First-principles data

Nb3Sb2Te5 (I-43m) was studied in r²SCAN with spin-orbit coupling, where its band gap calculated with r2SCAN including spin-orbit coupling equals 0.98 eV.